Simulation summary

crystal; space group; method; result
C10H12O3N2; No. 1; r2SCAN+rVV10; "stiffness coefficient c45 -0.1 GPa; stiffness coefficient c46 1.7 GPa; stiffness coefficient c56 -0.1 GPa"
EuNiSi2; Cmcm; r²SCAN; "stiffness coefficient c11 168 GPa; stiffness coefficient c12 64.5 GPa; stiffness coefficient c13 42.9 GPa; stiffness coefficient c22 183 GPa; stiffness coefficient c23 82.7 GPa; stiffness coefficient c33 214 GPa"